First-principles data

Ni3Be2Si4 [Imm2] | anisotropic Eliashberg theory in PBEsol | superconducting critical temperature T_c (anisotropic Migdal–Eliashberg) 4.1 K